PBEsol on r2SCAN geometries predicts that vacancy-mediated migration of Ca in Al$_3$Ni$_2$ (P-3m1) (substituting for Al, as a complex with a vacant Al site) (remark: the same calculation in r2SCAN missed its lab check) has an activation energy for diffusion with a frozen-in vacancy concentration of 0.45 eV.
binary-encounter-Bethe (BEB) theory on Hartree-Fock orbitals with an ωB97M-V threshold gives gaseous V(OMe)3 (name: trimethoxovanadium) (remark: not checked against measurements; its ionization threshold is unsure) a Maxwellian-averaged ionization rate coefficient at an electron temperature of 2 eV of 3.2e-16 m³/s.
r2SCAN meta-GGA predicts that a CuInP$_2$S$_6$-type monolayer of CuLaP$_2$Se$_6$ (row-wise antipolar order (alternate rows of unit cells flipped), polar-phase lattice constants) (remark: not checked against measurements) has a total-energy difference E$_{tot}$ − E$_{tot}$(polar) of -166.00 meV per 10-atom cell.
r2SCAN meta-GGA predicts that GaSb (F-43m) (under uniaxial tension along [211], all other stress components relaxed) has a strain perpendicular to both the pulling direction and [01-1] at 1% axial extension of -0.2 %, a strain perpendicular to both the pulling direction and [01-1] at 2.5% axial extension of -0.4 %, a strain perpendicular to both the pulling direction and [01-1] at 5% axial extension of -0.8 %, a strain perpendicular to both the pulling direction and [01-1] at 7.5% axial extension of -1.3 %, a strain perpendicular to both the pulling direction and [01-1] at 10% axial extension of -1.8 % and a strain perpendicular to both the pulling direction and [01-1] at 12.5% axial extension of -2.2 %.
transition-state theory on rev-vdW-DF2//r2SCAN+rVV10 predicts that the reaction Sn-O-H* + ZrCl4 → Sn-O-ZrCl3* + HCl (next cycle's ligand exchange; following O-H* + SnCl4 → O-SnCl3* + HCl and then O-SnCl3* + H2O → O-SnCl2(OH)* + HCl and then O-SnCl2(OH)* + H2O → O-SnCl(OH)2* + HCl and then O-SnCl(OH)2* + H2O → O-Sn(OH)3* + HCl; the grafted Sn is bonded to one O and one OH of the surface) on (101) face of α-cristobalite (SiO$_2$) bearing 4.9 single silanols (≡Si–OH) per square nanometre (periodic cell with a 1.63 nm² cross section) (remark: r2SCAN+rVV10 missed its lab check on barriers; a lower path may exist; the products lie above the transition state; the starting surface has a lower form) has a log10(k$_f$/s⁻¹) at 100 °C starting from the adsorbed pre-reaction complex of 1.5, a log10(k$_f$/s⁻¹) at 200 °C starting from the adsorbed pre-reaction complex of 4.0, a log10(k$_f$/s⁻¹) at 300 °C starting from the adsorbed pre-reaction complex of 5.7 and a log10(k$_f$/s⁻¹) at 400 °C starting from the adsorbed pre-reaction complex of 6.8.
r2SCAN+rVV10 gives HfCp(NMe2)3 adsorbed on hydroxylated bixbyite In2O3(111), with 3.4 bridging OH per nm² (intact molecule, surface coverage 0.56 nm^-2) (remark: a bond of the surface opens) a maximum change in C–N bond length upon adsorption of 0.028 Å.
B2GP-PLYP-D3(BJ)//ωB97X-D3(BJ) gives the gas-phase dissociation SeH(NiPr2) → Se(NiPr2) + H (remark: not checked against measurements) a D_0 of 2.47 eV.
r2SCAN+rVV10 gives the etch step (*Si)2(*SiCl)SiCl + Cl2(g) → (*Si)2SiCl2 + *SiCl2 (Cl2 breaking the Si-Si dimer bond; biaxially strained by -2%) on chlorine-passivated Si(100)-2×1 surface with one chlorine atom on each dimer atom (periodic slab with a lateral area of 1.14 nm²) (remark: not checked against measurements) an E$_{ads}$ of the reactant (negative if bound) of -0.19 eV and an E$_{rxn}$ (product minus isolated reactants) of -1.29 eV.
r2SCAN meta-GGA predicts that a Zn atom (bonded to 4 O; 2.19 Å from the defect) at an O vacancy (charge +2; the missing O was bonded to 4 Zn; nearest metals Zn at 1.9 Å, Zn at 2.0 Å, Zn at 2.2 Å, Zn at 2.5 Å and Zn at 3.4 Å) in amorphous In-Ga-Zn oxide (In:Ga:Zn = 1:1:4) (remark: such values missed their lab check; a learned potential made the glass; includes a lasting rearrangement of the glass) has a ⁶⁷Zn quadrupolar coupling constant C_Q of 31.2 MHz and a quadrupolar asymmetry of 0.47.
r2SCAN ΔSCF on HSE06 geometries predicts that an O atom (bonded to 1 Zn at 1.94 Å, 1 Ga at 1.99 Å and 1 In at 2.19 Å; 3.1 Å from the defect's centre; 2.7 Å into the amorphous In3GaZn2O8 from the interface) at an O vacancy with added N (charge -1; 0.1 Å into the amorphous In3GaZn2O8 from the interface) in a stack of amorphous Al$_2$O$_3$ film on amorphous In$_3$GaZn$_2$O$_8$ (remark: atoms' shifts narrowly missed their lab check; one small model of the interface) has a XPS binding-energy shift of O 1s from the same atom's defect-free value of -0.30 eV.
r2SCAN+rVV10 gives ZnEt2 adsorbed on bare tetragonal SrTiO3(001), TiO2-ended (intact molecule, surface coverage 0.83 nm^-2) (remark: the real surface's reconstruction is left out; at best metastable, as a reacted form is lower in r2SCAN+rVV10) a shortest interfacial C-Ti bond, adsorbate C to substrate Ti of 2.61 Å, a shortest interfacial H-Ti bond, adsorbate H to substrate Ti of 2.19 Å, a shortest interfacial Zn-O bond, adsorbate Zn to substrate O of 1.95 Å and a maximum change in Zn–C bond length upon adsorption of 0.066 Å.
r2SCAN+rVV10 predicts that the band of the antisymmetric Si-N stretch of NH bonded to two Si (3 modes per cell) at the reacting site before the step N-H* + HfI4 → N-HfI3* + HI on (0001)-oriented β-Si$_3$N$_4$ with 6.0 NH$_2$ and 6.0 NH surface species per nm² (lateral cell size 1.5 nm²) (remark: not checked against measurements; less sure, as it couples to atoms that were held) has an infrared intensity per cell for polarization perpendicular to the surface of 10 km/mol.
r2SCAN molecular dynamics gives the recoil ejection of Hf from the surface of initially bare monoclinic HfO2(-111), then modified (added HF: 0.8 per nm²) (kick along the outward normal to the Hf atom, which has 6 Hf-O and 1 Hf-F bonds to the surface and lies 1.71 Å below the highest atom, 1.31 nm² cell at 0 K, one trajectory after a recoil of 25.3 eV) a potential energy change at 10.3 fs of 1.86 eV, a potential energy change at 20.8 fs of 4.79 eV, a potential energy change at 32.8 fs of 7.25 eV, a potential energy change at 44.8 fs of 10.04 eV, a potential energy change at 61.3 fs of 12.55 eV and a potential energy change at 81.92 fs of 13.09 eV.
r2SCAN+rVV10 gives the band of the umbrella of CH3 bonded to In (2 modes per cell) at the reacting site after the step InMe3 → InMe2* + Me* on O/Ru(0001) at θ = 1/4 ML, hcp hollow sites, (2×2) (lateral cell size 1.0 nm²) (remark: such values missed their lab check in r2SCAN+rVV10; the product may have lower forms) a minimum harmonic wavenumber among the band's modes of 1181 1/cm and a highest harmonic frequency in the band of 1187 1/cm.
r2SCAN on r2SCAN+rVV10 geometries gives intact adsorbed O3 on bare GaAs(110) (coverage 0.74 per nm²) (remark: at best metastable, as a reacted form is lower; a bond of the surface opens) a vacuum level (VL) shift due to the adsorbate, referenced to the adsorbate-free surface of 0.17 eV.
PBE0-D3(BJ)//ωB97X-D3(BJ) predicts that the gas-phase dissociative ionization e⁻ + PdMe2(PMe3) → PdMe2 + PMe3⁺ + 2 e⁻ (remark: not checked against measurements) has a thermochemical threshold E$_{th}$(0 K) of 8.95 eV.
DD-PBE0 on HSE06 geometries predicts that a Tc-on-Ge substitution in rutile GeO$_2$ (P4$_2$/mnm) (charge -1, spin 1, about D2h symmetry, nucleus: Ge with 6 O at 1.84 to 1.92 Å, 3.46 Å from the atom with the most spin, mean of 4 alike) (remark: the isotropic part lacks core polarization) has an isotropic hyperfine coupling A$_{iso}$ of the ⁷³Ge nucleus of -5.05 MHz and a ⁷³Ge dipolar hyperfine constant T (A∥ = a$_{iso}$ + 2T) of -0.19 MHz.
optB86b-vdW on r2SCAN geometries predicts that vacancy-mediated migration of Re in IrSi (Pnma) (replacing iridium, paired with an iridium vacancy, b the shortest and c the longest axis) (remark: the same calculation in r2SCAN missed its lab check) has an activation energy for diffusion with a frozen-in vacancy concentration of 2.65 eV.
DFT (PBEsol) predicts that polar orthorhombic ZrO$_2$ with Ce substituting for 12.5% of the cations ((111) thin film, in-plane biaxial strain 0%, one Zr$_{28}$Ce$_4$O$_{64}$ quasirandom supercell, homogeneous ferroelectric switching with the path passing through the tetragonal polymorph) (remark: the same calculation in r2SCAN+rVV10 missed its lab check; real films switch at far lower fields) has an intrinsic switching field from the maximum slope of the energy path, forward of 6.6 MV/cm and an intrinsic coercive field from the maximum slope of the switching path, backward of 6.2 MV/cm.
r2SCAN on HSE06 geometries gives Ge on Zr's site next to Sc on Zr's site in monoclinic ZrO2 (P21/c) (charge 0, spin 1/2, about C1 symmetry, nucleus: Ge with 6 O at 1.86 to 2.02 Å, part of the defect, 1.86 Å from the atom with the most spin) (remark: a lower, rearranged state exists; the isotropic part lacks core polarization) an isotropic hyperfine coupling A$_{iso}$ of the ⁷³Ge nucleus of 7.70 MHz and a ⁷³Ge dipolar hyperfine constant T (A∥ = a$_{iso}$ + 2T) of 0.25 MHz.
r2SCAN meta-GGA predicts that a Zn atom (neighbours O at 1.86, 1.93 and 1.96 Å; nearest metal In at 2.98 Å; 3.28 Å from the defect) at interstitial H (charge +1; as a hydroxyl; nearest metals Ga at 2.4 Å, Zn at 2.6 Å, In at 2.7 Å, Ga at 3.2 Å and Zn at 3.3 Å) in amorphous InGaZnO4 of low density (4.75 g/cm³) (remark: such values missed their lab check; a learned potential made the glass; includes a lasting rearrangement of the glass) has a ⁶⁷Zn quadrupolar coupling constant C_Q of 47.0 MHz and a quadrupolar asymmetry of 0.51.
LAK on r2SCAN geometries predicts that an O atom (bonded to 1 In and 2 Zn; to 1 In and 3 Zn without the defect; 1.50 Å from the defect) at an O vacancy holding two H (charge +2; as one H on metal and a hydroxyl; the missing O was bonded to 4 Zn; nearest metals Zn at 1.7 Å, Zn at 2.0 Å, Zn at 2.2 Å, Zn at 2.6 Å and In at 3.1 Å) in amorphous In-Zn oxide (In:Zn = 1:5) (remark: such values missed their lab check; a learned potential made the glass; includes a lasting rearrangement of the glass) has a NQCC C_Q for ¹⁷O of 2.03 MHz.
r2SCAN meta-GGA gives an In atom (bonded to 5 O; to 6 O without the defect; 3.47 Å from the defect) at interstitial H (charge -1; as H on metal; nearest metals Zn at 1.7 Å, In at 1.9 Å, In at 3.1 Å, Zn at 3.2 Å and In at 3.2 Å) in amorphous InGaZnO_x (In/Ga/Zn molar ratio 4/1/1) (remark: such values missed their lab check, which had only other elements; a learned potential made the glass; usually not the lowest form at this charge) a ¹¹⁵In quadrupolar coupling constant C_Q of 240 MHz and a quadrupolar asymmetry of 0.80.
DFT (PBEsol) predicts that Hf$_{0.5}$Zr$_{0.5}$O$_2$:(La,Ta) in the polar Pca2₁ phase, on 6.25% and 6.25% of cation sites respectively (ε = 0% (biaxial), (001) film, Hf$_{14}$Zr$_{14}$La$_2$Ta$_2$O$_{64}$ SQS supercell, uniform P reversal, oxygen moving across the cation planes via a Pbcm structure) (remark: not checked against measurements) has a ferroelectric switching barrier of 142.3 meV per formula unit, a ΔE(reversed − initial), same dopant site occupancy of 0.0 meV per formula unit and a ferroelectric polarization P$_s$ along c, half of the total reversal 2P_s of 68.4 μC/cm2.
HSE06 hybrid DFT predicts that a W-on-Al substitution in wurtzite AlN (charge +1, spin 1, about C3v symmetry, nucleus: N with 3 Al at 1.91 Å and 1 W at 2.09 Å, 2.09 Å from the atom with the most spin) has an isotropic part of the nitrogen-14 hyperfine tensor of -2.62 MHz, an axial part b of the ¹⁴N hyperfine interaction (A∥ = a$_{iso}$ + 2b) of -1.25 MHz, a C$_Q$(¹⁴N) of 0.91 MHz, a η$_{EFG}$ of 0.00, a Voronoi atomic spin population ρ of 0.092 electrons and an atomic s spin population ρ$_s$ (PAW sphere) of -0.001 electrons.
r2SCAN ΔSCF on r2SCAN+rVV10 geometries predicts that a surface O atom (bonded to 3 Zn, and to Zn of the adsorbate; level with the adsorbate-free surface's top heavy atom) beside the adsorbed product of the step O-H* + ZnMe2 → O-ZnMe* + CH4 on hydroxylated wurtzite ZnO(0001), with 5.6 bridging OH per nm² (coverage 0.92 per nm²) (remark: its lab check passed, but had no case like this; the slab has an unscreened polarization field; the product may have lower forms) has a final-state contribution to the O 1s core-level shift relative to the substrate peak of -0.05 eV.
optB86b-vdW on r2SCAN geometries gives an Au-on-Ti substitution in TiB$_2$ (P6/mmm) (chemical-potential range limited by precipitation of the pure elements or by vacancies forming spontaneously, without other compounds as competing phases) (remark: not checked against measurements; may not be converged with the cell's size) a solution energy of Au under Ti-rich conditions, relative to bulk Au of 7.44 eV and a solution energy of Au under B-rich conditions, relative to bulk Au of 4.15 eV.
HSE06 ΔSCF on r2SCAN+rVV10 geometries gives a C atom (in a molecule with no bond to the surface; bonded to 4 C; C-C 1.51 to 1.54 Å) of intact adsorbed 2,2,6,6-tetramethyl-3,5-heptanedione (enol) on hydroxylated α-Al$_2$O$_3$(0001) (15.3 bridging OH/nm²) (θ = 0.73 nm⁻²) (remark: not checked against measurements) a core-level C 1s binding-energy shift (relative to C bonded to 4 C in gaseous Hthd, 1.51, 1.53, 1.54 and 1.54 Å from its heavy neighbours) of -0.29 eV.
a mean-field microkinetic model on RPBE//rev-vdW-DF2 (worse than guessing on published processes) predicts that thermal ALD of Cu on Cu(111) from Cu(hfac)(vtms), then O3, then H2 (doses: 10 Pa for 2 s then 100 Pa for 10 s then 100 Pa for 10 s, with 5 s purges, hfac: hexafluoroacetylacetonate, vtms: vinyltrimethylsilane, SiC5H12) (remark: this model missed its lab check; a ligand's loss in the gas isn't simulated, so a lack of growth or a window may be false; the model has no sink for the precursor's carbon, so any that stays limits growth; saturation is unsure, as dense layers rebuild the surface; no growth of Cu, with solid CuO favoured; that may be false, as this functional puts deposition too far uphill) has a net number of Cu atoms deposited per unit area per cycle at 200 °C of 0.00 atoms/nm².
HSE06 hybrid DFT predicts that Sr on Ga's site in wurtzite GaN (P63mc) (charge 0, spin 1/2, about Cs symmetry, nucleus: Ga with 4 N at 1.94 to 2.00 Å, 4.94 Å from the atom with the most spin) (remark: the isotropic part lacks core polarization) has an A$_{iso}$(⁶⁹Ga) of -4.69 MHz and a dipolar hyperfine coupling T(⁶⁹Ga) (A∥ = A$_{iso}$ + 2T) of 0.17 MHz.
r2SCAN+rVV10 predicts that Sb on Te's site in Mg3CdTe4 (P-43m) (an ordered alloy) has an antimony Bader net charge at a total defect charge of +3 of -0.29 e, an antimony Bader net charge at a total defect charge of +2 of -0.67 e, an antimony Bader net charge at a total defect charge of 0 of -1.28 e and an antimony Bader net charge at a total defect charge of -1 of -1.69 e.
HISS gives N on a lattice site paired with an O interstitial defect in diamond-cubic Ge (spin state with total moment 1 μB for defect charge 0 and 0 μB for defect charge -1) (remark: such barriers missed their lab check, and real ones can be far lower) a Marcus barrier height for electron trapping at the defect with charge 0 of 0.01 eV and a hole capture barrier from Marcus theory (initial charge state -1) of 0.03 eV.